First-principles data

the reactant complex of the gas-phase oxidative addition Ru(Me-amd)2(CO) + SiH2Cl2 → RuH(Me-amd)2(SiHCl2)(CO) (singlet; Me-amd: N,N'-dimethylacetamidinate) was studied in PW6B95-D3(BJ)//ωB97X-D3(BJ) (remark: not checked against measurements), where its ΔH(298 K) relative to separated reactants equals -81.9 kJ/mol.

the product complex of the gas-phase protolysis TaH2(NH2)Cp2 + NH3 → TaH(NH2)2Cp2 + H2 (singlet) was studied in PBE0-D3(BJ)//ωB97X-D3(BJ) (remark: not checked against measurements), where its ΔH(298 K) relative to separated reactants equals 19.7 kJ/mol.

the product complex of the gas-phase oxygen transfer Ir(hfac)(CO)2 + N2O → IrO(hfac)(CO)2 + N2 (singlet; hfac: hexafluoroacetylacetonate) was studied in ωB97M-V//ωB97X-D3(BJ) (remark: not checked against measurements; spin-contaminated), where its ΔH(298 K) relative to separated reactants equals 87.7 kJ/mol.

Within PBE0-D3(BJ)//ωB97X-D3(BJ), the reactant complex of the gas-phase ligand exchange SiH2(CH3)(N(CH3)2) + Al(CH3)3 → SiH(CH3)2(N(CH3)2) + AlH(CH3)2 (singlet) (remark: not checked against measurements) is found to have a ΔH(298 K) relative to separated reactants of -96.0 kJ/mol.